* trigonal Al₃B₃Sb₄As₂ [P3m1, #156], (0001) plane strained biaxially by -0.8%: r²SCAN strain perpendicular to the (0001) plane 0.314 %
* trigonal CdPb₅SeTe₅ [P3m1, #156], (0001) plane strained biaxially by -1.6%: HSE strain perpendicular to the (0001) plane 1.403 %
* trigonal SnHf₂S₅Te [P3m1, #156], (0001) plane strained biaxially by +3%: r²SCAN+D3(BJ) strain perpendicular to the (0001) plane -1.642 %
* trigonal ZrSeTe [P3m1, #156], (0001) plane strained biaxially by +2.4%: r²SCAN+rVV10 strain perpendicular to the (0001) plane -1.339 %
* rhombohedral barium nickel oxide Ba₃NiO₄ [R3̄c, #167], (0001) plane strained biaxially by +0.5%: GGA-PBEsol strain perpendicular to the (0001) plane -0.453 %
* HgAsSb [P3m1], +1% biaxial strain in the (0001) plane: r²SCAN strain perpendicular to the (0001) plane -1.848 %
* hexagonal BP (boron phosphide) [P6₃/mmc, #194], (0001) plane strained biaxially by -0.75%: r²SCAN+rVV10 strain perpendicular to the (0001) plane -0.048 %
* LaRu2FeO6 [R3], -1.2% biaxial strain in the (0001) plane: r²SCAN strain perpendicular to the (0001) plane 1.956 %
* trigonal hafnium zirconium vanadium nitride Hf₃Zr₂VN₆ [P3m1, #156], (0001) plane strained biaxially by +2%: r²SCAN strain perpendicular to the (0001) plane -0.945 %
* trigonal GePb₈C₃ [P3m1, #156], (0001) plane strained biaxially by +1%: r²SCAN+rVV10 strain perpendicular to the (0001) plane -0.291 %
* rhombohedral Ag₃AsO₃ [R3c, #161], (0001) plane strained biaxially by +1.5%: r²SCAN strain perpendicular to the (0001) plane -1.621 %
* trigonal titanium niobium sulfide TiNb₃S₈ [P3̄m1, #164], (0001) plane strained biaxially by -2%: r²SCAN+D3(BJ) strain perpendicular to the (0001) plane 0.840 %
* rhombohedral La₄RhAg₂In intermetallic [R3̄m, #166], (0001) plane strained biaxially by +3%: r²SCAN strain perpendicular to the (0001) plane -2.195 %
* rhombohedral MnO (manganese(II) oxide) [R3̄m, #166], (0001) plane strained biaxially by -3.6%: GGA-PBEsol (remark: doubtful) strain perpendicular to the (0001) plane 4.341 %
* SrLaPt2P2 [P-3m1], -1% biaxial strain in the (0001) plane: r²SCAN strain perpendicular to the (0001) plane 0.759 %
* rhombohedral NaNCO [R3m, #160], (0001) plane strained biaxially by -2.4%: GGA-PBEsol strain perpendicular to the (0001) plane 1.099 %